At the transition-state theory on rev-vdW-DF2//r2SCAN+rVV10 level, the reaction [C4H9S]* + WOCl4 → Cl* + [C4H9S]WOCl3 at a full inhibitor layer of butanethiol (bound by BuSH → C4H9S* + ½ H2; 5.6 per nm²) on clean TiN (100) facet (1.78 nm² periodic slab, gas held at 10 Pa) (remark: not checked against measurements; from a constrained structure, not a true saddle; the adsorbed precursor is ionized, so this holds only at about one per cell; the reference layer relaxed to a lower form; the top may be a constrained point on the way into the layer; with estimated vibrations) shows a lg(k/s⁻¹) for the reaction starting from the adsorbed state, 400 °C of -4.4.
At the transition-state theory on optB88-vdW//r2SCAN+rVV10 level, the reaction [C4H9S]* + Ru(EtCp)2 → EtCp* + [C4H9S]Ru(EtCp) (Ru(EtCp)2 = bis(ethylcyclopentadienyl)ruthenium) at a full inhibitor layer of butanethiol (bound by BuSH → C4H9S* + H*; 0.7 per nm²) on dried amorphous SiO2 with 1.4 × 10¹⁴ free OH/cm² and strained, exposed surface Si (1.45 nm² periodic slab, gas held at 10 Pa) (remark: not checked against measurements; from a constrained structure, not a true saddle; one patch of a glass that a learned potential made; the slab has a lower form; with estimated vibrations) shows a lg(k/s⁻¹) for the reaction starting from the adsorbed state, 250 °C of -17.3.
At the transition-state theory on HSE06-D3(BJ)//r2SCAN+rVV10 level, the reaction HfCl4 → HfCl3* + Cl* at a full inhibitor layer of methanethiol (bound by MeSH + OH* → CH3S* + H2O; 3.3 per nm²) on a-HfO2 with a surface OH coverage of 6.7 per nm² (1.19 nm² periodic slab, gas held at 10 Pa) (remark: not checked against measurements; from a constrained structure, not a true saddle; one patch of a glass that a learned potential made; the constraint may raise the top; with estimated vibrations) shows a lg(k/s⁻¹) for the reaction starting from the adsorbed state, 250 °C of 4.0.
According to transition-state theory on rev-vdW-DF2//r2SCAN+rVV10, the reaction CoCp(CO)2 → Co(C5H5)(CO)* + CO* (CoCp(CO)2 = dicarbonyl(cyclopentadienyl)cobalt) at a full inhibitor layer of butanethiol (bound by BuSH → C4H9S* + ½ H2; 6.1 per nm²) on bare Cu(111) (1.48 nm² cell, gas at 10 Pa) (remark: not checked against measurements; from a constrained structure, not a true saddle; the inhibitors move aside, over an unknown barrier; the top may be a constrained point on the way into the layer; with estimated vibrations) has a lg(k/s⁻¹) for the reaction starting from the adsorbed state, 250 °C of -40.6.
At the transition-state theory on optB88-vdW//r2SCAN+rVV10 level, the reaction [C8H18O3P]H* + HfCl4 → [C8H18O3P]HfCl3* + HCl at a full inhibitor layer of octylphosphonic acid (bound by OctPO3H2 → PC8H18O3* + ½ H2; 5.4 per nm²) on bare W(110) (1.48 nm² cell, gas at 10 Pa) (remark: not checked against measurements; from a constrained structure, not a true saddle; with estimated vibrations) shows a lg(k/s⁻¹) for the reaction starting from the adsorbed state, 250 °C of -32.3.
According to transition-state theory on optB88-vdW//r2SCAN+rVV10, the reaction HfCp(NMe2)3 → Hf(C5H5)(NMe2)2* + NMe2* (with further changes of bonds; HfCp(NMe2)3 = (cyclopentadienyl)tris(dimethylamido)hafnium) on a-InGaZnO4 with a surface OH coverage of 6.9 per nm² (1.16 nm² periodic slab, gas held at 10 Pa) (remark: r2SCAN+rVV10 missed its lab check on sticking probabilities; a lower path may exist; crowded by its periodic images; one patch of a glass that a learned potential made; the slab has a lower form; with estimated vibrations) has a lg(k/s⁻¹) for the reaction starting from the adsorbed state, 250 °C of 3.5.
According to transition-state theory on rev-vdW-DF2//r2SCAN+rVV10, the reaction N-H* + MoCl5 → N-MoCl4* + HCl at a full inhibitor layer of butanethiol (bound by BuSH + NH2* → C4H9S* + NH3; 3.4 per nm²), less one molecule per cell, on NH2- and H-passivated Si(100)-(2×1) with one of each on every dimer and the NH2 groups lined up on a single side of the row (1.18 nm² periodic slab, gas held at 10 Pa) (remark: not checked against measurements; from a constrained structure, not a true saddle; the products lie above the transition state; with estimated vibrations) has a lg(k/s⁻¹) for the reaction starting from the adsorbed state, 400 °C of 6.0.
According to transition-state theory on rev-vdW-DF2//r2SCAN+rVV10, the reaction [C2H5O]* + Mo(NtBu)2(NMe2)2 → NMe2* + [C2H5O]Mo(NtBu)2(NMe2) (Mo(NtBu)2(NMe2)2 = bis(tert-butylimido)bis(dimethylamido)molybdenum) at a full inhibitor layer of ethanol (bound by EtOH + OH* → C2H5O* + H2O; 5.4 per nm²), less one molecule per cell, on a-Al2O3 with a surface OH coverage of 7.2 per nm² (1.11 nm² periodic slab, gas held at 10 Pa) (remark: not checked against measurements; crowded by its periodic images; from a constrained structure, not a true saddle; one patch of a glass that a learned potential made; the constraint may raise the top; the slab has a lower form; with estimated vibrations) has a lg(k/s⁻¹) for the reaction starting from the adsorbed state, 250 °C of -8.4.
According to transition-state theory on optB88-vdW//r2SCAN+rVV10, the reaction Si2H6 → SiH2(SiH3)* + H* on Ge(100)-(2×1), with one H on each dimer atom (1.28 nm² cell, gas at 10 Pa) (remark: r2SCAN+rVV10 missed its lab check on sticking probabilities; with estimated vibrations) has a lg(k/s⁻¹) for the reaction starting from the adsorbed state, 250 °C of -2.8.
At the transition-state theory on optB88-vdW//r2SCAN+rVV10 level, the reaction [C4H7O2]* + Ru(tmm)(CO)3 → [C4H7O2]Ru(tmm)(CO)2* + CO (Ru(tmm)(CO)3 = tricarbonyl(trimethylenemethane)ruthenium) at a full inhibitor layer of butanoic acid (bound by nPrCOOH → C4H7O2* + ½ H2; 6.3 per nm²), less one molecule per cell, on clean (0001) surface of ruthenium (1.57 nm² periodic slab, gas held at 10 Pa) (remark: not checked against measurements; from a constrained structure, not a true saddle; with estimated vibrations) shows a lg(k/s⁻¹) for the reaction starting from the adsorbed state, 250 °C of -37.0.
At the transition-state theory on rev-vdW-DF2//r2SCAN+rVV10 level, the reaction MoCl5 → MoCl4* + Cl* at a full inhibitor layer of octylphosphonic acid (bound by OctPO3H2 → PC8H18O3* + ½ H2; 5.9 per nm²), less one molecule per cell, on clean (110) surface of molybdenum (1.54 nm² periodic slab, gas held at 10 Pa) (remark: not checked against measurements; each molecule is taken to wait as the bound ion; from a constrained structure, not a true saddle; the adsorbed precursor is ionized, so this holds only at about one per cell; the reference layer relaxed to a lower form; the top may be a constrained point on the way into the layer; with estimated vibrations) shows a lg(k/s⁻¹) for the reaction starting from the adsorbed state, 400 °C of -5.9.
At the transition-state theory on optB88-vdW//r2SCAN+rVV10 level, the reaction O-H* + Ru(EtCp)(NC4H4) → O-Ru(NC4H4)* + EtCpH (Ru(EtCp)(NC4H4) = (ethylcyclopentadienyl)(pyrrolyl)ruthenium) on amorphous MoO3, OH coverage 4.1 nm⁻² (native MoOx model) (1.46 nm² periodic slab, gas held at 10 Pa) (remark: r2SCAN+rVV10 missed its lab check on sticking probabilities; one patch of a glass that a learned potential made) shows a lg(k/s⁻¹) for the reaction starting from the adsorbed state, 250 °C of -0.7.